Calculated properties

PBE gives LaYB4C4 (P4/m) a ΔE_f of -0.48 eV per atom.
PET-OMAD-S (machine-learned potential) gives PtPdSi (P-62m) a ΔE_f of -0.77 eV per atom.